Calculations on a Zn atom (bonded to 4 O; 3.58 Å from the defect) at an O vacancy holding one H (charge +1; as H on metal; the missing O was bonded to 1 Ga and 2 Zn; nearest metals Ga at 1.7 Å, Zn at 2.2 Å, Zn at 2.3 Å, Ga at 3.2 Å and Ga at 3.4 Å) in amorphous-phase InGaZnO4 with r²SCAN (remark: such values missed their lab check; a learned potential made the glass) yield a ⁶⁷Zn quadrupolar coupling constant C_Q of 31.4 MHz and a quadrupolar asymmetry parameter ηQ of 0.26.